| Compound | Space group | Functional | NLO coefficient d_powder [pm/V] | Largest nonlinear optical coefficient d with fundamental and second harmonic polarised in the same direction [pm/V] | Miller's delta [pm/V] |
|---|---|---|---|---|---|
| GeAsP | C2 | DFT (r2SCAN) | 26.4 | 41.0 | 0.055 |